Calculated properties

Task: estimate the DFT-r2SCAN result for B3V (C2/m).
Answer: V 3d electron count per atom (filled states) 3.9, centroid of the occupied V 3d PDOS (EF = 0) -3.10 eV, B 2p electron count per atom (filled states) 2.4 and centroid of the occupied B 2p PDOS (EF = 0) -5.46 eV

Task: estimate the r²SCAN+U+rVV10 result for BrClV (P3m1).
Answer: V 3d electron count per atom (filled states) 3.7, normalized first moment of the occupied V 3d projected density of states about the VBM -0.94 eV, Br 4p electron count per atom (filled states) 5.4, normalized first moment of the occupied Br 4p projected density of states about the VBM -3.29 eV, Cl 3p electron count per atom (filled states) 5.5 and normalized first moment of the occupied Cl 3p projected density of states about the VBM -4.03 eV

Q: What does r²SCAN+U give for Fe2O7SrTb2 (P4_2/mnm)?
A: The Tb 5d electron count per atom (filled states) is 1.2, the normalized first moment of the occupied Tb 5d projected density of states about the VBM is -2.82 eV, the Fe 3d electron count per atom (filled states) is 5.7, the normalized first moment of the occupied Fe 3d projected density of states about the VBM is -5.33 eV, the O 2p electron count per atom (filled states) is 5.1 and the normalized first moment of the occupied O 2p projected density of states about the VBM is -2.37 eV.

Q: What does DFT-r2SCAN give for CuIrLa2 (P2_1/m)?
A: The La 5d electron count per atom (filled states) is 2.2, the centroid of the occupied La 5d PDOS (EF = 0) is -2.27 eV, the La 4f electron count per atom (filled states) is 0.2, the centroid of the occupied La 4f PDOS (EF = 0) is -2.01 eV, the Ir 5d electron count per atom (filled states) is 8.1 and the centroid of the occupied Ir 5d PDOS (EF = 0) is -2.48 eV.

Task: estimate the r²SCAN+rVV10 result for C12H18N6O (C2/c).
Answer: C 2p electron count per atom (filled states) 2.8, normalized first moment of the occupied C 2p projected density of states about the VBM -5.32 eV, H 1s electron count per atom (filled states) 0.7, normalized first moment of the occupied H 1s projected density of states about the VBM -5.77 eV, O 2p electron count per atom (filled states) 5.0 and normalized first moment of the occupied O 2p projected density of states about the VBM -3.54 eV

Task: estimate the DFT-r2SCAN result for CaO9Sr3Ta2 (P2_1/c).
Answer: Ta 5d electron count per atom (filled states) 2.4, normalized first moment of the occupied Ta 5d projected density of states about the VBM -3.12 eV, O 2p electron count per atom (filled states) 5.1 and normalized first moment of the occupied O 2p projected density of states about the VBM -1.64 eV

Q: What does DFT-r2SCAN give for O5TiU (C2/c)?
A: The O 2p electron count per atom (filled states) is 4.6 and the normalized first moment of the occupied O 2p projected density of states about the VBM is -2.30 eV.

Task: estimate the DFT-r2SCAN result for HfInMgZr (P4/nmm).
Answer: In 5p electron count per atom (filled states) 2.8 and centroid of the occupied In 5p PDOS (EF = 0) -2.65 eV

Q: What does DFT-r2SCAN give for NiPdAuZn (F-43m)?
A: The Zn 3d electron count per atom (filled states) is 10 and the centroid of the occupied Zn 3d PDOS (EF = 0) is -7.50 eV.

Task: estimate the DFT-r2SCAN result for RuRh2In4 (I4/mmm).
Answer: Ru 4d electron count per atom (filled states) 7.6, centroid of the occupied Ru 4d PDOS (EF = 0) -2.06 eV, Rh 4d electron count per atom (filled states) 8.5, centroid of the occupied Rh 4d PDOS (EF = 0) -2.41 eV, In 5s electron count per atom (filled states) 1.0 and centroid of the occupied In 5s PDOS (EF = 0) -6.54 eV

Task: estimate the DFT-r2SCAN result for FeIr3 (Imm2).
Answer: Fe 3d electron count per atom (filled states) 6.5, centroid of the occupied Fe 3d PDOS (EF = 0) -3.63 eV, Ir 5d electron count per atom (filled states) 7.9 and centroid of the occupied Ir 5d PDOS (EF = 0) -3.92 eV

Task: estimate the DFT-r2SCAN result for Co5GaTi4 (P4/mmm).
Answer: Ga 4p electron count per atom (filled states) 2.5 and centroid of the occupied Ga 4p PDOS (EF = 0) -4.01 eV

Task: estimate the r²SCAN+rVV10 result for C28H30O2S2 (P-1).
Answer: S 3p electron count per atom (filled states) 3.8 and normalized first moment of the occupied S 3p projected density of states about the VBM -4.33 eV

Q: What does r²SCAN+rVV10 give for C6H14N8O10S (C2/c)?
A: The C 2p electron count per atom (filled states) is 1.8, the normalized first moment of the occupied C 2p projected density of states about the VBM is -6.24 eV, the H 1s electron count per atom (filled states) is 0.4, the normalized first moment of the occupied H 1s projected density of states about the VBM is -8.06 eV, the O 2p electron count per atom (filled states) is 4.8 and the normalized first moment of the occupied O 2p projected density of states about the VBM is -3.58 eV.

Task: estimate the DFT-r2SCAN result for LaNi4Si2Sr (P-6m2).
Answer: La 5d electron count per atom (filled states) 2.1, centroid of the occupied La 5d PDOS (EF = 0) -2.50 eV, La 4f electron count per atom (filled states) 0.2, centroid of the occupied La 4f PDOS (EF = 0) -1.83 eV, Ni 3d electron count per atom (filled states) 8.9 and centroid of the occupied Ni 3d PDOS (EF = 0) -2.04 eV

Q: What does r²SCAN+U give for Ca2MnO6Ta (P-1)?
A: The Mn 3d electron count per atom (filled states) is 4.9, the normalized first moment of the occupied Mn 3d projected density of states about the VBM is -3.77 eV, the Ta 5d electron count per atom (filled states) is 2.4, the normalized first moment of the occupied Ta 5d projected density of states about the VBM is -4.70 eV, the O 2p electron count per atom (filled states) is 5.1 and the normalized first moment of the occupied O 2p projected density of states about the VBM is -3.23 eV.